Calculated properties

1. V_O + H near the interface of a-HfO2 on a-In3GaZn2O8, within non-crystalline In3GaZn2O8, 0.5 Å from interface no. 2: HISS (remark: one site in one model; shallow levels aren't counted; the passivant doesn't stay bonded at the defect; includes a wider rearrangement of the stack) energetically favored charge state with the Fermi level at the top of the valence band of amorphous In3GaZn2O8 3 e, stable charge state at the CBM of amorphous In3GaZn2O8 1 e